Simulation summary

Task: estimate the r2SCAN+rVV10 result for Hf<sub>2</sub>WS<sub>5</sub>Te (#156).
Answer: elastic constant C44 13.55 GPa and Poisson's ratio (Hill average) 0.220

Q: What does PET-OMat-S (machine-learned potential) give for Lu<sub>4</sub>FeZn<sub>3</sub> (#123)?
A: The elastic constant C44 is 36.45 GPa, the Poisson's ratio (Hill average) is 0.265, the longitudinal speed of sound in a polycrystal is 3.342 km/s, the transverse speed of sound in a polycrystal is 1.889 km/s and the elastic Debye temperature is 229.3 K.